formula & system & method & remark & result \\
\hline
TMS-functionalized α-cristobalite SiO₂(101) with 2.4 O-TMS and 2.4 OH per nm² & C atom (in C3H6O2; bonded to 3 H and C) of reacted EtCOOH (turned into C4H9O2 (with CH3 from the slab, on Si)), θ = 0.61 nm⁻² & r2SCAN+rVV10 & one of several forms of this termination; other products may be lower & C-H bond distance 1.09 Å; interatomic distance between bonded C atoms 1.52 Å; z − z(top heavy atom of the adsorbate-free surface) -1.1 Å \\
a-Al₂O₃ (7.2 OH/nm²) & C atom (bonded to H and 2 C; one of 5 alike) of intact adsorbed aniline, θ = 0.90 nm⁻² & r2SCAN+rVV10 & one small patch, and a learned potential made the glass; the surface is metastable, as it has a lower form & C-H bond distance 1.08 Å; interatomic distance between bonded C atoms 1.39 Å; z − z(top heavy atom of the adsorbate-free surface) 0.3 Å \\
pristine p(2×2)-reconstructed Si(100) with buckled dimers & C atom (bonded to 3 H and Si; one of 3 alike) of intact adsorbed SiMe3(OH), θ = 0.85 nm⁻² & r2SCAN+rVV10 & at best metastable, as a reacted form is lower & C-H bond distance 1.09 Å; C-Si bond distance 1.85 Å; z − z(top heavy atom of the adsorbate-free surface) 3.1 Å \\
Ru(0001), with a quarter layer of O in hcp hollows (2×2) & C atom (bonded to 3 H and C; one of 2 alike) of intact adsorbed acetone, coverage 0.99 per nm² & r2SCAN+rVV10 & - & C-H bond distance 1.09 Å; interatomic distance between bonded C atoms 1.49 Å; z − z(top heavy atom of the adsorbate-free surface) 2.2 Å \\
bare Ir(111) & C atom (in C5H5Ru; bonded to H, 2 C and Ru; one of 5 alike) of the adsorbed product of the step RuCp2 → Ru(C5H5)* + C5H5*, coverage 0.98 per nm² & r2SCAN+rVV10 & the product may have lower forms & C-H bond distance 1.08 Å; shortest C–C bond length 1.42 Å; upper end of the C–C bond-length range 1.43 Å; C-Ru bond distance 2.23 Å; z − z(top heavy atom of the adsorbate-free surface) 3.8 Å \\
amorphous HfO2 with 6.7 OH per nm² & C atom (bonded to 3 H and C) of intact adsorbed EtCOOH, coverage 0.84 per nm² & r2SCAN+rVV10 & one small patch, and a learned potential made the glass & C-H bond distance 1.09 Å; interatomic distance between bonded C atoms 1.52 Å; z − z(top heavy atom of the adsorbate-free surface) -0.1 Å \\
bare (0001)-oriented β-Si₃N₄ surface & C atom (bonded to H and 2 C, and to N of the surface) of intact adsorbed RuCp2, θ = 0.67 nm⁻² & r2SCAN+rVV10 & the surface is metastable, as it has a lower form; partly dissociated, with a bond stretched by over 18% & C-H bond distance 1.10 Å; shortest C–C bond length 1.50 Å; upper end of the C–C bond-length range 1.55 Å; bond length between adsorbate C and surface N 1.45 Å; z − z(top heavy atom of the adsorbate-free surface) 0.8 Å \\
pristine NiAl (110) facet & C atom (bonded to 3 H and C) of intact adsorbed EtCOOH, θ = 1.08 nm⁻² & r2SCAN+rVV10 & - & C-H bond distance 1.09 Å; interatomic distance between bonded C atoms 1.52 Å; z − z(top heavy atom of the adsorbate-free surface) 4.6 Å \\
(-111)-oriented monoclinic ZrO₂ after surface hydroxylation (4.5 × 10¹⁴ OH/cm² in bridging sites) & C atom (in C12H33HfN4; bonded to 3 H and C; one of 4 alike) of reacted Hf(NEtMe)4 (turned into C12H33HfN4 (with H from the slab, on O and Zr)), θ = 0.75 nm⁻² & r2SCAN+rVV10 & other products may be lower & C-H bond distance 1.09 Å; interatomic distance between bonded C atoms 1.54 Å; z − z(top heavy atom of the adsorbate-free surface) 1.2 Å \\
pristine TiN (100) facet & C atom (bonded to 2 H, C and I) of intact adsorbed EtI, θ = 0.86 nm⁻² & r2SCAN+rVV10 & - & C-H bond distance 1.09 Å; interatomic distance between bonded C atoms 1.51 Å; C-I bond distance 2.18 Å; z − z(top heavy atom of the adsorbate-free surface) 3.3 Å \\